First-principles data

| Compound | Space group | Method | Magnetic moment [μB/atom] |
|---|---|---|---|
| orthorhombic WCs₂S₄ | Pmn2₁ | r²SCAN+rVV10 | 0.00 |